First-principles data

Ti2Se3 (R-3c, no. 167); LDA; lowest optical phonon frequency at Γ (imaginary shown as negative): 90.92 1/cm
CuAgIn2S4 (I-4, no. 82); GAM; lowest optical phonon frequency at Γ (imaginary shown as negative): 50.87 1/cm
Sc3Zn2Ga (P-3m1, no. 164), (0001) in-plane biaxial strain of -1.6%; PET-OMat-S (machine-learned potential); lowest optical phonon frequency at Γ (imaginary shown as negative): 100.8 1/cm
Ti3O (R-3c, no. 167), in the unit cell of Zr3O; r2SCAN; lowest optical phonon frequency at Γ (imaginary shown as negative): 71.88 1/cm